First-principles data

Compound  Case  Method  Remark  Intrinsic activation energy (relative to the adsorbed reactant) [eV]  Apparent activation barrier relative to the separated reactants [eV]  Reverse barrier from the adsorbed products [eV]  Highest overall barrier between any state and a later state, with the desorption step counted [eV]
α-cristobalite SiO₂(101) with 4.9 ≡Si-OH per nm² (one OH per surface Si bearing it)  etch step (*O)3Si(OH) + FNO(g) → (*O)3SiF + OH(NO)(g) (FNO replacing OH), lateral cell area of 1.63 nm²  RPBE//r2SCAN+rVV10  r2SCAN+rVV10 missed its lab check on barriers; a lower path may exist  0.79  0.68  1.26  0.83